r2SCAN+rVV10 run on low-cristobalite SiO₂(101) (single-silanol coverage: 4.9 nm⁻²), band of the rock of CH3 bonded to N (mixed with the antisymmetric deformation of CH3 bonded to N; the highest in wavenumber of 3 such; 3 modes per cell) at the reacting site after the step Ge-O-H* + Hf(NMe2)4 → Ge-O-Hf(NMe2)3* + HNMe2 (earlier: GeCl4 binds at O-H and loses Cl as HCl, then H2O replaces the grafted group's Cl with OH, releasing HCl (three times)), 1.6 nm² cell (remark: such values missed their lab check in r2SCAN+rVV10; the product may have lower forms) finished: lowest harmonic normal-mode frequency within the band = 1259 cm-1, harmonic wave number of the uppermost mode in the band = 1280 cm-1, harmonic infrared absorption frequency for surface-normal polarisation = 1261 cm-1, ω_harm (E ∥ surface) = 1276 cm-1